Calculated properties

Q: What does HSE06 give for the Pb3Sn2S3Se2(100) surface (space group I4mm) (t_film = 8.4 Å)?
A: The surface energy σ is 0.13 J m-2.

Q: What does r2SCAN give for the CaPd4Bi2(100) surface (space group P42/mnm) (t_film = 8.0 Å)?
A: The surface energy σ is 0.77 J m-2.

Task: estimate the PBEsol result for the LaRu2P2(101) surface (space group I4/mmm) (t_film = 3.8 Å).
Answer: surface energy σ 1.81 J m-2

Task: estimate the r2SCAN result for the NaIO3(100) surface (space group Pnma) (t_film = 6.4 Å).
Answer: surface energy σ 0.35 J m-2

Task: estimate the PBEsol result for the AlBiO4(100) surface (space group Cmmm) (t_film = 13.0 Å).
Answer: surface energy σ 1.43 J m-2

Task: estimate the vdW-DF2 result for the (100) surface of Hf2Mo3Ge4 (space group P21/c) (12.8 Å film) (remark: doubtful: it includes the strain energy of another functional's geometry).
Answer: surface energy σ 1.02 J m-2

Q: What does HISS give for the (100) surface of ZrPd6Au2 (space group C2/m) (8.4 Å film) (remark: doubtful: it includes the strain energy of another functional's geometry)?
A: The surface energy σ is 1.51 J m-2.

Task: estimate the r2SCAN result for the BaSr5O6(010) surface (space group C2/m) (t_film = 11.0 Å).
Answer: surface energy σ 1.34 J m-2

Q: What does PET-OMAD-S (machine-learned potential) give for the (001) surface of Sc5ZrRu6 (space group Immm) (13.5 Å film)?
A: The surface energy σ is 2.01 J m-2.

Q: What does r2SCAN give for the Mg2CoSn(0001) surface (space group P63/mmc) (t_film = 8.6 Å)?
A: The surface energy σ is 0.88 J m-2.

Q: What does MS1 give for the NiCu2Zn3(110) surface (space group P4/mmm) (t_film = 3.7 Å) (remark: doubtful: it includes the strain energy of another functional's geometry)?
A: The surface energy σ is 1.48 J m-2.

Q: What does HSE06 give for the V2CGe(11-20) surface (space group R3m) (t_film = 4.4 Å) (remark: doubtful: it includes the strain energy of another functional's geometry)?
A: The surface energy σ is 2.53 J m-2.